Calculated properties

Calculations on CsSi2P3 [C2/c] with r²SCAN yield an average QTAIM charge of Cs of 0.78 e, an average QTAIM charge of Si of 2.04 e and an average QTAIM charge of P of -1.62 e.
With r²SCAN, we obtain for NbCoIrGa [I-4m2] an unscreened plasma energy of the conduction electrons of 2.44 eV, a smallest principal Drude plasma energy ħω_p of 1.68 eV, a lowest bulk plasmon energy of 16.35 eV, a fraction of incident sunlight absorbed by an opaque specimen of 43 %, a daylight transmittance of a 10 nm film of 16 % and an energy width ΔE of the hyperbolic window of 0.00 eV.
With r²SCAN, we obtain for SrNbSbO6 [P-31c] an electric field gradient (EFG) Vzz at strontium nuclei of -1.57 ×10²¹ V/m², a strontium electric field gradient (EFG) asymmetry parameter of 0.00, a modulus of the strontium nuclear quadrupole coupling e²Qq/h of 11.5 MHz, a frequency of the uppermost Sr NQR line of 1.92 MHz, an electric field gradient (EFG) Vzz at niobium nuclei of 4.11 ×10²¹ V/m² and a niobium electric field gradient (EFG) asymmetry parameter of 0.00.
With r2SCAN+rVV10, we obtain for Cs2Ba2US6 [C2/m, #12] an atomic volume of 35.9 A^3/atom.